First-principles data

An O atom (bonded to 2 In and 1 Ga; to 3 In and 1 Ga without the defect; 3.90 Å from the defect) at interstitial H (charge +1; as a hydroxyl; nearest metals Ga at 2.4 Å, Ga at 2.5 Å, In at 2.5 Å, In at 2.6 Å and Zn at 3.3 Å) in InGaZnO4 in the amorphous phase was studied in DFT (r2SCAN) (remark: such values missed their lab check; a learned potential made the glass), where its NQCC C_Q for ¹⁷O equals -3.04 MHz and its electric field gradient asymmetry parameter equals 0.89.

The point defect Pd_Si in beta-silicon nitride in P63/m, no. 176 was studied in DD-RSH-CAM, where its nearest-neighbor Pd-N distance (charge state -1) equals 1.95 Å, its off-centre displacement of the Pd atom at charge -1 equals 0.13 Å, its nearest-neighbor Pd-N distance (charge state -2) equals 2.03 Å, its off-centre displacement of the Pd atom at charge -2 equals 0.20 Å, its nearest-neighbor Pd-N distance (charge state -3) equals 2.02 Å and its off-centre displacement of the Pd atom at charge -3 equals 0.40 Å.

Within HSE06 (relaxed in HSE06), one N atom replacing one O atom in amorphous In-Ga-Zn oxide (In:Ga:Zn atomic ratio 4:1:1) (at an O site originally bonded to Ga at 2.00 Å, Zn at 2.07 Å, In at 2.27 Å, In at 2.30 Å, Fermi level at the conduction band minimum, against ½N2 and ½O2) (remark: a learned potential made the glass; not checked against measurements, and a related check on crystals missed; one site in one model) is found to have a charged-state formation energy (q = +1) of 4.91 eV and a charged-state formation energy (q = -1) of 4.42 eV.

Within transition-state theory on optB88-vdW//r2SCAN+rVV10, the reaction C2H3O2* + H* → AcOH at a full inhibitor layer of acetic acid (bound by AcOH + OH* → C2H3O2* + H2O; 3.4 per nm²) on a-SiO2 slab with 4.1 surface OH per nm² (1.45 nm² cell) (remark: r2SCAN+rVV10 missed its lab check on layers' densities and losses; one patch of a glass that a learned potential made; the loss may only thin the layer; the slab has a lower form) is found to have a log10 of the net turnover frequency in s⁻¹ at 150 °C, neglecting competing reactions of -2.3, a log10 of the net turnover frequency in s⁻¹ at 250 °C, neglecting competing reactions of 0.7, a log10 of the net turnover frequency in s⁻¹ at 350 °C, neglecting competing reactions of 2.7 and a log10 of the net turnover frequency in s⁻¹ at 450 °C, neglecting competing reactions of 4.1.

the aqueous half-reaction [MoO2F3(H2O)]⁻ + e⁻ ⇌ [MoOF3(OH)2]²⁻ was studied in ωB97M-V/C-PCM//B3LYP-D4 with no outer waters and a literature proton hydration energy (remark: the same calculation in ωB97M-V/SMD missed its lab check), where its standard potential E° vs. SHE equals -0.37 V.

an adlayer of CoCp on Co/Si-terminated CoSi(100) (1.56 nm² cell) was studied in rev-vdW-DF2 (remark: a forced packing, past saturation), where its electron work function at a surface coverage of 5.1 nm⁻² equals 4.28 eV and its average net Bader charge on each adsorbate at 5.1 nm^-2 equals -0.29 e.

single Ni atom on free-standing ML 1T-HfS2 with a top-bottom S vacancy pair at the shortest possible separation was studied in r2SCAN+rVV10 (remark: not checked against measurements), where its through-plane migration barrier across the sheet from the landing site equals 1.51 eV.

A C atom (in C4H10Ga; bonded to 3 H and C; one of 2 alike) of the adsorbed product of the step O-H* + GaEt3 → O-GaEt2* + C2H6 on (0001)-oriented α-Al2O3 with its surface hydroxylated to 15.3 bridging OH per nm² (coverage 0.73 per nm²) was studied in r2SCAN on r2SCAN+rVV10 geometries (remark: the product may have lower forms), where its Q_Bader of C (ground state) equals -0.01 e, its q_Bader(C) with the core hole (hole charge included) equals -1.07 e and its ΔN_Bader of the adsorbate (core-hole state minus ground state, overestimates charge transfer) equals 0.10.

Within r2SCAN with HSE06 band edges, interstitial W in diamond cubic Si in Fd-3m (remark: a lower state may be missing; such peaks were too low in GaN) is found to have a PL band maximum ħω_max for radiative capture of a CBM electron in charge state +1 of 0.64 eV.

a free-standing (110) film of 8 cation layers cut from polar orthorhombic (Pca21) ZrO2 (polar axis c, with 3 × (O added as a peroxide) on each face per 37 Å² cell) was studied in r2SCAN on r2SCAN+rVV10 geometries (remark: not checked against measurements), where its specific surface energy (mean of both faces, relative to the crystal and free O2 at 0 K) equals 2.23 J m-2, its energy above the monoclinic bulk (space group P21/c), with O2 referenced to the free molecule at 0 K equals 697.6 meV per cation, its energy of the parent bulk crystal relative to the bulk monoclinic (P21/c) phase equals 50.0 meV per cation, its adsorption energy per O atom as peroxide, relative to the bare film and O2 (negative if favorable) equals 0.448 eV and its abs(E_vac(top face) − E_vac(bottom face)) equals 0.00 eV.

Within HSE06 + Boltzmann transport with a constant mean free path, C11b Zr2Cu (r2SCAN structure) (remark: not checked against measurements; the lattice has imaginary phonons at 295 K in one or more functionals) is found to have a transverse orbital magnetoresistance ratio averaged over three axes for field times mean free path of 100 T nm of 2.4 %, a transverse orbital magnetoresistance ratio averaged over three axes for field times mean free path of 1000 T nm of 54 %, an orbital magnetoresistance with field parallel to current (average of three axes, B times mean free path = 100 T nm) of 1.1 % and an orbital magnetoresistance with field parallel to current (average of three axes, B times mean free path = 1000 T nm) of 17 %.

Within ωB97M-V/SMD//B3LYP-D4, the second transition state in the aqueous cleavage of the Ge-O bond of GeF3-OSiH3 (a cluster model of SiGe's oxide) by F⁻ (3 further explicit waters, etchant at 1 mol/L, associative path; at this point: Ge-F forms and 3 H transfers) is found to have a Wiberg bond index of the Ge–O bond to the leaving group of 0.67, an IAO atomic charge at the Ge centre of 1.83 e, an intrinsic atomic orbital (IAO) charge of the departing oxygen of -1.00 e and a forming-bond Ge–F Wiberg index of 0.10.

Within r2SCAN+rVV10//rev-vdW-DF2, BH2F adsorbed on Ir(211) (remark: the same calculation in rev-vdW-DF2 missed its lab check on binding energies; a bond is so stretched that an adsorbate may be little more than its pieces; some starts fell apart, so it may be short-lived) is found to have a G_ads (harmonic), 10 Pa, 200 °C of -0.49 eV, a G_ads (harmonic), 10 Pa, 300 °C of -0.24 eV and a G_ads (harmonic), 10 Pa, 400 °C of 0.00 eV.

Within LAK on r2SCAN geometries, an O atom (bonded to 2 In and 1 Zn; 2.47 Å from the defect) at interstitial H (charge -1; as H on metal; nearest metals Zn at 1.7 Å, In at 1.8 Å, Zn at 3.0 Å, In at 3.2 Å and In at 3.3 Å) in amorphous In-Zn oxide (In:Zn = 2:1) (remark: such values missed their lab check; a learned potential made the glass; usually not the lowest form at this charge) is found to have a NQCC C_Q for ¹⁷O of 3.18 MHz.

Within r2SCAN on r2SCAN+rVV10 geometries, an F atom (bonded to C; one of 6 alike) of intact adsorbed hexafluoroacetylacetone (enol) on clean CoSi2(111) with the surface stacking sequence Si/Co/Si (coverage 0.91 per nm²) is found to have a Q_Bader of F (ground state) of -0.65 e, a q_Bader(F) with the core hole (hole charge included) of 0.06 e, a ΔN_Bader of the adsorbate (core-hole state minus ground state, overestimates charge transfer) of 0.57 and a difference between the highest and lowest initial-state F 1s shifts of like atoms of 0.56 eV.

Mo_2 cluster on the clean Ta-terminated θ-TaN(0001) surface (lowest flat-lying form) was studied in DFT (PBEsol), where its shortest Mo-Mo bond length in the cluster equals 2.21 Å, its nearest-neighbor distance to a surface Ta atom equals 2.58 Å, its sum of the Bader charges of the cluster atoms equals -0.55 e, its cluster net spin magnetic moment from Hirshfeld analysis equals 0.0 Bohr magnetons and its adhesion energy relative to the free cluster frozen in its supported geometry (positive = bound) equals 8.86 eV.

An unsupported (110) film with a thickness of 1.05 nm, made of ruthenium aluminide in Pm-3m, no. 221 (5 atomic layers, with 7.9 Cl atoms/nm² adsorbed in an ordered layer on the top face) was studied in DFT (r2SCAN) (remark: not checked against measurements; magnetic here, unlike the bulk, perhaps spuriously; the adsorbed atoms are so close that they probably repel and overlap), where its adsorption energy per Cl atom relative to ½ Cl2 (negative = bound, no ZPE) equals -2.05 eV.

Within scalar-relativistic PBE0, a pair of neutral Sb and Lu atoms in vacuum (lowest electronic state found, head-on collision, by centre-of-mass energy) (remark: not checked against measurements) is found to have a r_min at 1 eV of 2.085 Å, a r_min at 3 eV of 1.988 Å, a r_min at 10 eV of 1.789 Å, a r_min at 30 eV of 1.538 Å, a r_min at 100 eV of 1.244 Å and a r_min at 300 eV of 0.980 Å.

Within binary-encounter-Bethe (BEB) theory on Hartree-Fock orbitals with an ωB97M-V threshold, gaseous AlCl(OH2) (name: aquachloroaluminium) (remark: not checked against measurements) is found to have a total ionisation cross section σ_ion for 70 eV electrons of 9.06 Å², a total ionisation cross section σ_ion for 100 eV electrons of 8.52 Å², a total ionisation cross section σ_ion for 200 eV electrons of 6.49 Å², a total ionisation cross section σ_ion for 500 eV electrons of 3.70 Å² and a total ionisation cross section σ_ion for 1000 eV electrons of 2.22 Å².

The band of the antisymmetric deformation of CH3 bonded to N (4 modes per cell) at the reacting site after the step O-H* + SiMe2(NMe2)2 → O-SiMe2(NMe2)* + HNMe2 on hydroxylated (-111)-oriented monoclinic HfO2 surface with 2.3 × 10¹⁴ terminal and 2.3 × 10¹⁴ bridging OH per cm² (1.3 nm² cell) was studied in DFT (PBEsol) (remark: not checked against measurements; the product may have lower forms), where its infrared band strength per cell for out-of-plane polarisation equals 16 km/mol.

O-deficient site (V_O) with added F close to the a-Al2O3/a-In3GaZn2O8 interface (2.6 Å into the amorphous In3GaZn2O8 from interface 1) was studied in hybrid DFT (HSE06) (remark: one site in one model; the defect moves or rebonds away from this site; a lower structure may be missing; not checked against measurements), where its E_b(F) referenced to F interstitial 5.9 Å inside a-In3GaZn2O8, bound > 0, E_F = E_V of a-In3GaZn2O8 equals 1.56 eV and its E_b (positive if bound) vs. interstitial F 5.9 Å into amorphous In3GaZn2O8, E_F at mid-gap of amorphous In3GaZn2O8 equals 1.56 eV.

a rutile TiO2 supercell (8 formula units) containing 1 oxygen vacancy and 2 Y substituting for Ti (lowest arrangement found, (001) film at 0% biaxial strain, space group Imm2, the ideal rutile cell's axes a ≤ b) was studied in PBEsol on r2SCAN+rVV10 geometries (remark: this method missed its lab check), where its ion-clamped dielectric constant in the a direction equals 5.34, its high-frequency relative permittivity ε_∞ in the b direction equals 5.34 and its high-frequency dielectric constant along c equals 5.90.

Within ωB97M-V//ωB97X-D3(BJ), the gas-phase dissociation AlH2(hmds)⁺ → AlH(hmds)⁺ (rearranged) + H (hmds: bis(trimethylsilyl)amido) (remark: not checked against measurements) is found to have a reaction energy for dissociation at 0 K of 0.99 eV.

One impact of a neutral 15 eV Ar atom on clean Cu(111) (incident along the normal, on a line that passes 0.71 Å from Cu at the top and 1.90 Å from Cu at the top, slab at 0 K, at the moment of the greatest force on the projectile) was studied in RPBE on r2SCAN geometries (remark: not checked against measurements; one trajectory, not a mean), where its potential energy referenced to the undisturbed surface and a distant projectile equals 9.93 eV.

Within DFT (PBEsol), an unsupported Ø 0.85 nm nanowire with [0001] axial orientation, made of cobalt in P63/mmc, no. 194 (22 atoms per repeat, 300 K, current along the wire) (remark: not checked against measurements; a lower magnetic state may have been missed) is found to have a conductance in the ballistic limit of 7.95 G₀, a Sharvin conductance per unit area of 1.07 ×10¹⁵ S/m², a specific ballistic conductance (G/A) divided by its bulk value of 0.775, a relative conductivity σ/σ_bulk (constant-τ approximation, same τ for both) of 0.769 and a majority-spin ballistic conductance fraction G_maj/(G_maj + G_min) of 49 %.

Within DFT (r2SCAN), an O atom (bonded to 3 In and 1 Zn; 3.60 Å from the defect) at interstitial H (charge -1; as H on metal; nearest metals Zn at 1.6 Å, Zn at 1.7 Å, In at 2.9 Å, In at 3.1 Å and Zn at 3.3 Å) in amorphous In-Ga-Zn oxide (In:Ga:Zn = 2:1:3) (remark: such values missed their lab check; a learned potential made the glass; usually not the lowest form at this charge) is found to have a NQCC C_Q for ¹⁷O of 3.21 MHz and an electric field gradient asymmetry parameter of 0.36.

α-Rh2As was studied in hybrid DFT (HSE06) (remark: not checked against measurements), where its ballistic conductance per unit area across the (001) plane equals 0.745 ×10¹⁵ S/m², its ballistic conductance per unit area across the (110) plane equals 0.710 ×10¹⁵ S/m², its ballistic conductance per unit area across the (111) plane equals 0.724 ×10¹⁵ S/m² and its average Sharvin conductance per unit area over all plane orientations equals 0.724 ×10¹⁵ S/m².

VAl10 in Fd-3m, no. 227 was studied in RPBE//rev-vdW-DF2, where its formation enthalpy at 298 K including harmonic vibrational contributions equals -0.091 eV atom⁻¹.

Interstitial Ni in 2H-MoS2 in P63/mmc was studied in DD-RSH-CAM (remark: a lower state may be missing; a further charge may be stable; this method missed its lab check), where its highest stable charge state equals 2 e and its minimum stable charge q_min equals 0.00 e.

Within DFT (r2SCAN), Li3Ga2 in R-3m, no. 166 is found to have a lattice parameter a (hexagonal setting) of 4.325 Å and a c_hex of 13.789 Å.

Within hybrid DFT (HSE06), the (O_N + V_Ga) complex in gallium(III) nitride (charge 0, spin 1, about Cs symmetry, nucleus: Ga with 4 N at 1.92 to 1.95 Å, 1.92 Å from the atom with the most spin, mean of 2 alike, the lower in isotropic coupling's size of 2 such) (remark: the ground state is unsure; the isotropic part lacks core polarization) is found to have an isotropic hyperfine parameter a(⁶⁹Ga) of -50.6 MHz and a b(⁶⁹Ga) (axial hf term, A∥ = a + 2b) of 0.40 MHz.

zinc blende Al0.67Sc0.33N with Ca on 4.17% of the cation sites and Si on 4.17% of the cation sites (stress-free, one quasi-random Al28Sc16Si2Ca2N48 cell) was studied in DFT (PBEsol) (remark: not checked against measurements), where its lattice parameter a equals 4.555 Å.